DFT results

According to hybrid DFT (HSE06), wurtzite CdS (P63mc) (+1% uniaxial strain along [1-100]) has an avg. transverse strain ε$_T$ of -0.354 %.
At the hybrid DFT (HSE06) level, trigonal F6 Mo1 Pb1 (#149) (-3% [0001] uniaxial strain) shows an avg. transverse strain ε$_T$ of 1.666 %.
At the DFT-PBEsol level, orthorhombic Al2 Nd1 Ni1 (#63) (-2% [001] uniaxial strain) (remark: doubtful: the cells may be in different spin or electronic states, so their differences needn't come from the stated change) shows an avg. transverse strain ε$_T$ of 0.815 %.
At the DFT (r2SCAN) level, rhombohedral As5 Ga3 In3 P1 (#146) (+0.5% [0001] uniaxial strain) shows an avg. transverse strain ε$_T$ of -0.086 %.
At the DFT (r2SCAN) level, tetragonal Al2 Cu1 Ir2 Ni1 (#99) (-2.4% [110] uniaxial strain) shows an avg. transverse strain ε$_T$ of 0.725 %.
At the r2SCAN+rVV10 level, tetragonal Ca1 Ni2 O4 Sb2 Se2 (#139) (-1.2% [110] uniaxial strain) shows an avg. transverse strain ε$_T$ of 0.298 %.
At the hybrid DFT (HSE06) level, tetragonal Ge4 N8 Pb1 Si1 (#82) (+1.6% [001] uniaxial strain) shows an avg. transverse strain ε$_T$ of -0.584 %.
At the DFT (r2SCAN) level, palladosilicide (dipalladium silicide) (+0.75% [11-20] uniaxial strain) shows an avg. transverse strain ε$_T$ of -0.339 %.
At the r2SCAN+rVV10 level, ZnCN2 (R-3m) (-1% uniaxial strain along [1-100]) shows an avg. transverse strain ε$_T$ of 0.256 %.
According to DFT (r2SCAN), Hf5TaAg2 (P-4m2) (+2.4% uniaxial strain along [001]) has an avg. transverse strain ε$_T$ of -0.512 %.
According to DFT-PBEsol, rhombohedral Co4 Ir3 (#160) (+2% [1-100] uniaxial strain) has an avg. transverse strain ε$_T$ of -0.468 %.
According to DFT (r2SCAN), rhombohedral Ba1 Bi1 Br1 Ca1 (#166) (-3% [1-100] uniaxial strain) has an avg. transverse strain ε$_T$ of 1.100 %.
At the DFT (r2SCAN) level, hexagonal As1 Ca1 (#189) (+0.5% [0001] uniaxial strain) shows an avg. transverse strain ε$_T$ of -0.087 %.
According to DFT (r2SCAN), tetragonal Cu4 Ti3 (#139) (-0.8% [001] uniaxial strain) has an avg. transverse strain ε$_T$ of 0.272 %.
According to DFT (r2SCAN), RbVBr3 (P63/mmc) (+0.75% uniaxial strain along [1-100]) has an avg. transverse strain ε$_T$ of -0.151 %.
According to rev-vdW-DF2, Nb2MoS2Se4 (P3m1) (+1.2% uniaxial strain along [11-20]) has an avg. transverse strain ε$_T$ of -0.277 %.